Computed values

With r2SCAN, we obtain for CsAgZrSeS2 [P21/m] a calculated VBM–CBM gap of 0.72 eV.

Calculations on Ta4AsS [P4mm] with r2SCAN yield a calculated VBM–CBM gap of 0.00 eV.

Calculations on ordered Ge0.5Si0.5O2 [P3121] with HSE06 yield a calculated VBM–CBM gap of 6.55 eV.

With HSE06, we obtain for gallium aluminum oxide (GaAl5O9) [P-3] a calculated VBM–CBM gap of 7.10 eV.

Calculations on Na9Ag3BiNb3O16 [R3m] with r2SCAN yield a calculated VBM–CBM gap of 0.48 eV.

With DD-r2SCANH with spin-orbit coupling, we obtain for Sr2Nb6OF16 [I4/m] a calculated VBM–CBM gap of 2.70 eV.

With HSE06, we obtain for lutetium yttrium silver oxide (Lu11Y11Ag2O36) [P1] a calculated VBM–CBM gap of 1.84 eV.

With HSE06, we obtain for lithium aluminum vanadium sulfide (LiAl7V5S16) [P1] a calculated VBM–CBM gap of 2.66 eV.

With HSE06, we obtain for Bi15NiTi15SbO56 [C2] a calculated VBM–CBM gap of 1.67 eV.

Calculations on strontium vanadium oxide (SrV2O6) [Pnma] with HSE06 yield a calculated VBM–CBM gap of 4.33 eV.

With G0W0 with spin-orbit coupling, we obtain for Sb3AsTe6 [P21/m] a calculated VBM–CBM gap of 0.28 eV.

With HSE06, we obtain for BiCuCl2F2 [C2/c] a calculated VBM–CBM gap of 3.26 eV.